Simulation summary

Sr3MgPtO6 (R-3c)
functional: DFT (r2SCAN)
principal component of the electric field gradient at the strontium site: 3.91 ×10²¹ V/m²
EFG asymmetry parameter η at the Sr site: 0.15
modulus of the strontium nuclear quadrupole coupling e²Qq/h: 28.9 MHz
highest zero-field quadrupole resonance frequency of the Sr nuclei: 4.80 MHz
principal component of the electric field gradient at the magnesium site: -1.17 ×10²¹ V/m²
EFG asymmetry parameter η at the Mg site: 0.00